{"compound": "KNaGdTaO5", "space_group": "P4/nmm", "system": "(101) surface, slab: large", "method": "learned potential, on a structure that it relaxed and DFT didn't", "ML-potential ΔE_ads(OH) on the ML-relaxed, not DFT-relaxed, structure [eV]": 2.28}
{"compound": "Fe3Al2Si3", "space_group": "P-1", "system": "(010) surface, slab: large", "method": "learned potential, on a structure that it relaxed and DFT didn't", "ML-potential ΔE_ads(OH) on the ML-relaxed, not DFT-relaxed, structure [eV]": -1.10, "fluorine adsorption energy predicted by a machine-learning interatomic potential on a structure optimised by the potential rather than by DFT [eV]": -1.078, "ML-potential ΔE_ads(H2O) on the ML-relaxed, not DFT-relaxed, structure [eV]": -0.49}
{"compound": "Ti2TaPt5", "space_group": "Ibam", "system": "(101) slab, slab: large", "method": "learned potential, on a structure that it relaxed and DFT didn't", "ML-potential ΔE_ads(OH) on the ML-relaxed, not DFT-relaxed, structure [eV]": -1.833}
{"compound": "AlVO3", "space_group": "R-3", "system": "(0001) slab", "method": "learned potential, on a structure that it relaxed and DFT didn't", "ML-potential ΔE_ads(OH) on the ML-relaxed, not DFT-relaxed, structure [eV]": -1.31}